DFT results

## Zr2S2SeTe, sheet, +1.5% biaxial strain in its plane
r2SCAN+SOC results
theoretical minimum direct band gap: 0.429 eV

## CuAgMg [No. 74], -1% [010] uniaxial strain
PBEsol results
cell length a: 4.978 angstrom
b-axis lattice constant: 5.403 angstrom
cell length c: 7.261 angstrom
crystallographic density D_x: 6.657 g cm⁻³
average nearest-neighbour interatomic distance: 2.676 angstrom
min. Ag–1NN distance: 2.582 angstrom

## GeSi₂ [No. 164], under biaxial strain of +2.4% in the (0001) plane
Tersoff (force field) results
remark: without LO-TO splitting
top zone-centre optical mode: 507 1/cm

## orthorhombic K₃SbS₄, +2% biaxial strain in (001), no Poisson relaxation
MACE-MPA-0 (machine-learned potential) results
E(ε) − E(0): 2.447 meV atom⁻¹
average of the two in-plane principal stresses (tension taken as positive): 0.601 GPa

## Ti₂ScKO₆ [No. 123]
PBE results
remark: doubtful
enthalpy of formation: -2.8 eV/atom

## NbKO₃ [No. 99]
r2SCAN results
lowest zone-centre optic mode frequency (negative when imaginary): -122.9 1/cm
mean electronic dielectric constant ε_∞: 5.077
long-wavelength index of refraction (isotropic average): 2.253
n_e − n_o: -0.220
expt.: NbKO3 (Amm2): electronic permittivity 4.5 (single crystal, at 1060 nm, square of refractive index at 1.06 um), refractive index 2.33 (at 633 nm); NbKO3 (orthorhombic, Amm2): size of the birefringence 0.1323 (single crystal, at 1064 nm)

## Sr2ZrHfO6 [I4/m], -3% biaxial strain in the (110) plane
PBEsol results
E(ε) − E(0): 32.04 meV atom⁻¹
average of the two in-plane principal stresses (tension taken as positive): -13.00 GPa

## CdNi3O4 [Pm-3m]
PBEsol results
volume per atom: 10 A^3/atom

## matlockite (PbFCl), at a pressure of 4 GPa
revPBE results
electron band mass: 0.40 mₑ

## TiHfSr₂O₆ [No. 38]
PET-OMat-S+D3(BJ) (machine-learned potential) results
volume per atom: 13 A^3/atom

## Nb₂CN [No. 123], under biaxial strain of +1% in the (001) plane
r2SCAN results
remark: doubtful
E(ε) − E(0): 4.514 meV atom⁻¹

## AlAuSe₂ [No. 31], +2.4% [100] uniaxial strain
LDA results
theoretical minimum direct band gap: 0.447 eV